DFT results

detachment of one carbon atom from a C4* star to form CCC* and C* on Rh(211), star-C4: three bare carbon atoms around a fourth by optB88-vdW//rev-vdW-DF2 (remark: the same calculation in rev-vdW-DF2 missed its lab check) => activation barrier from the adsorbed reactant 0.49 eV
the reaction P2* → 2 P* on Al/Rh-terminated RhAl(110) by RPBE//rev-vdW-DF2 (remark: an adsorbate's atoms are at most weakly bonded to each other) => activation barrier from the adsorbed reactant 0.86 eV
PF₂O* → PFO* + F* on Ir(111) by RPBE//rev-vdW-DF2 => activation barrier from the adsorbed reactant 1.52 eV
splitting of adsorbed Ta(CH₃)(NH₂)Cl₂ into adsorbed Ta(CH₃)(NH)Cl₂ and one hydrogen adatom on the nitrogen-terminated (101̄1) plane of epsilon-phase TaN by RPBE//rev-vdW-DF2 => activation barrier from the adsorbed reactant 1.04 eV
splitting of chemisorbed SiCl₂I₂ into adsorbed SiClI₂ and a chlorine adatom on Si-terminated Mo₃Si(110) by r2SCAN+rVV10//rev-vdW-DF2 (remark: the same calculation in rev-vdW-DF2 missed its lab check; the barrier may be too low, as DFT didn't follow the whole path) => activation barrier from the adsorbed reactant 0.47 eV, energy of the transition state relative to the gas-phase reactant -1.58 eV
H loss from cyclo[CCH(O)CHCHCHCH]* to the surface, giving cyclo[CCCH(O)CHCHCH]* + H*, on Ru(101̄1) by optB88-vdW//rev-vdW-DF2 (remark: the same calculation in rev-vdW-DF2 missed its lab check) => activation barrier from the adsorbed reactant 0.56 eV
ring-opening step cyclo[CCCCHCHCH]* -> CCHCHCHCC* on the Mo(321) surface by optB88-vdW//rev-vdW-DF2 (remark: the same calculation in rev-vdW-DF2 missed its lab check; the barrier may be too low, as DFT didn't follow the whole path) => activation barrier from the adsorbed reactant 0.53 eV
Si₂H₆* → SiH₃SiH₂* + H* on O-precovered, Si-terminated tetragonal MoSi₂(112) (12.1 O/nm²), 1.24 nm² cell by optB88-vdW//rev-vdW-DF2 (remark: the same calculation in rev-vdW-DF2 missed its lab check on clean surfaces' barriers; the surface itself rearranges; the layer has a lower arrangement that the search missed; may include a further rebuilding of the surface) => activation barrier from the adsorbed reactant 1.25 eV, reverse activation barrier from the separately adsorbed products 1.35 eV
reaction AlH3(N(CH3)3)* → AlH3* + N(CH3)3* on Al/Ni-terminated NiAl(110) precovered with 6.4 Cl per nm², 0.94 nm² cell by RPBE//rev-vdW-DF2 (remark: the layer rearranges into a higher form than its reference, and a lower one may exist; the search may have missed a lower arrangement of the layer; only an estimate, as no saddle converged) => activation barrier from the adsorbed reactant 1.18 eV
splitting of chemisorbed N(CH₃)₂ into adsorbed CH₃NCH₂ and a hydrogen adatom on Al-terminated Al₃Ti(110) by optB88-vdW//rev-vdW-DF2 (remark: the same calculation in rev-vdW-DF2 missed its lab check) => activation barrier from the adsorbed reactant 1.31 eV
H transfer to the surface (SiHCl₃* → SiCl₃* + H*) on the Si-terminated CoSi₂(111) slab with a preadsorbed Cl layer of 9.0 atoms nm⁻², 1.12 nm² cell by RPBE//rev-vdW-DF2 (remark: the surface itself rearranges; the barrier may be too high, as the path starts above the reactants' lowest state; the layer rearranges into a higher form than its reference, and a lower one may exist; may include a further rebuilding of the surface; the reactant is unbound in this method, so this means little) => activation barrier from the adsorbed reactant 4.33 eV
reaction SiClN(CH3)2* → SiN(CH3)2* + Cl* on Si-terminated ZrSi2(021) (axes c < a < b) by r2SCAN+rVV10//rev-vdW-DF2 (remark: the same calculation in rev-vdW-DF2 missed its lab check; the barrier may be too low, as DFT didn't follow the whole path) => activation barrier from the adsorbed reactant 0.27 eV
the reaction C2H2* → 2 CH* on Ru/Si-terminated CsCl-type RuSi(110) by RPBE//rev-vdW-DF2 => activation barrier from the adsorbed reactant 1.32 eV, energy of the transition state relative to the gas-phase reactant 0.21 eV
O₂* → 2 O* on Al/Sc-terminated Al₃Sc(111) by r2SCAN+rVV10//rev-vdW-DF2 (remark: the same calculation in rev-vdW-DF2 missed its lab check; it probably has a faster way to split) => activation barrier from the adsorbed reactant 0.02 eV, energy of the transition state relative to the gas-phase reactant -3.60 eV
elementary step SiBr₂CH₃* + * → CH₃* + SiBr₂* on tetragonal WSi₂(112) with Si termination by RPBE//rev-vdW-DF2 (remark: only an estimate, as no saddle converged) => activation barrier from the adsorbed reactant 1.31 eV
HCO* → CO* + H* on the Mo/N-terminated β-Mo₂N(001) surface by rev-vdW-DF2 (remark: this method missed its lab check) => activation barrier from the adsorbed reactant 0.35 eV
surface reaction CH₃C(O)CHC(CH₂)O_ads → CH₃CCHC(CH₂)O_ads + O_ads on CoAl(110), Al/Co termination by rev-vdW-DF2 (remark: this method missed its lab check; the program warned about an electronic state) => activation barrier from the adsorbed reactant 0.77 eV
the reaction Ti(N(CH3)2)2* → Ti(N(CH3)2)* + N(CH3)2* on Si-terminated C49-TiSi2(021) (axes a < c < b) by rev-vdW-DF2 (remark: this method missed its lab check) => activation barrier from the adsorbed reactant 0.35 eV
reaction acac* → CH3C(CH)O* + CH3CO* on Cu(111), acac: acetylacetonate by optB88-vdW//rev-vdW-DF2 (remark: the same calculation in rev-vdW-DF2 missed its lab check) => activation barrier from the adsorbed reactant 1.38 eV
the reaction SiBr2Cl2* → SiBrCl2* + Br* on Si-terminated TiSi(210) (axes b < c < a) by rev-vdW-DF2 (remark: this method missed its lab check; the saddle is mainly another motion than the bond's breaking) => activation barrier from the adsorbed reactant 0.18 eV, energy of the transition state relative to the gas-phase reactant -0.54 eV
reaction Ni(iPr-dad)* → Ni(CH3CH(CH3)NCHCHNC(CH3)CH3)* + H* on Ni/Si-terminated NiSi(111), iPr-dad: 1,4-diisopropyl-1,4-diazabutadiene by optB88-vdW//rev-vdW-DF2 (remark: the same calculation in rev-vdW-DF2 missed its lab check; the barrier may be far too high, as the path may not begin at the reactant's lowest pose) => activation barrier from the adsorbed reactant 0.96 eV
the reaction Ti(CH3CH(CH3)O)N* → TiN* + CH3CH(CH3)O* on N/Ti-terminated TiN(100) by rev-vdW-DF2 (remark: this method missed its lab check) => activation barrier from the adsorbed reactant 1.61 eV
elementary step Ni(CH₃N(CH₃)CH₂C(CH₃)O)(ads) → Ni(ads) + CH₃N(CH₃)CH₂C(CH₃)O(ads) on the Ni(111) surface by optB88-vdW//rev-vdW-DF2 (remark: the same calculation in rev-vdW-DF2 missed its lab check; close to its periodic image, so may depend on the cell's size) => activation barrier from the adsorbed reactant 0.71 eV